Calculated properties

Task: estimate the DFT (r2SCAN) result for the (100) surface of ordered Ga$_{0.8}$Al$_{0.2}$Sb (I$\bar{4}$, no. 82) (t$_{film}$ = 14.5 Å) (remark: doubtful: it includes the strain energy of another functional's geometry).
Answer: surface energy σ 0.79 J/m2